With r2SCAN+rVV10 on rev-vdW-DF2 geometries, we obtain for an ordered monolayer of the carboxylic acid C8H8O2 (R-COOH → RCOO* + H*, R = benzyl, H* on a surface anion) on bare (001) surface of the monoclinic polymorph of WO3 (3.69 molecules per nm², 2 per cell) (remark: not checked against measurements; protons moved, so the layer isn't quite the equation's product) a grafting energy per molecule from the vapour onto the ungrafted surface (favourable when negative) of -1.78 eV. With ωB97M-V//r2SCAN+rVV10, we obtain for the reaction BCl3 → BCl2* + Cl* (dissociative adsorption) on bare (0001) surface of α-Al2O3 (1.37 nm² cell) (remark: r2SCAN+rVV10 missed its lab check on barriers) a transition-state energy relative to the adsorbed state of 0.07 eV and a TS energy vs. separated reactants of -2.02 eV. Calculations on one impact of a neutral 50 eV Ar atom on bare Ge(100), with buckled dimers (p(2×2)) (incident along the normal, aimed at a point 0.1 Å from the highest Ge atom, on a line that passes 0.10 Å from Ge at the top and 1.87 Å from Ge 1.6 Å below the top, slab at 0 K) with r2SCAN molecular dynamics (remark: not checked against measurements; the slab is thin for this impact; one trajectory, not a mean) yield an exit angle of the Ge ejected from the back (from the normal, the lower of its 2 distinct values) of 17 degrees and an exit angle of the Ge ejected from the back (from the normal, the higher of its 2 distinct values) of 67 degrees. Calculations on a Mg dopant on a Zn site in zinc blende ZnTe (neutral, 1e20 defects/cm³) with PBEsol (partly with r2SCAN force constants) + T-matrix and Boltzmann transport (remark: the same calculation in r2SCAN missed its lab check; the change in the bonds probably reaches beyond the atoms calculated) yield an average rate of phonon scattering by defects at 0.5 THz of 0.049 ns⁻¹, an average rate of phonon scattering by defects at 1 THz of 1.7 ns⁻¹, an average rate of phonon scattering by defects at 1.5 THz of 17 ns⁻¹ and an average rate of phonon scattering by defects at 2 THz of 7.8 ns⁻¹.